Simulation summary

| Formula | Symmetry | Theory | Bulk modulus B_0 [GPa] |
|---|---|---|---|
| Ba4Rh3NbO12 | R-3m | r2SCAN meta-GGA | 139 |